Computed values

ThCdF6 (space group Fm-3m); HSE; B0 63 GPa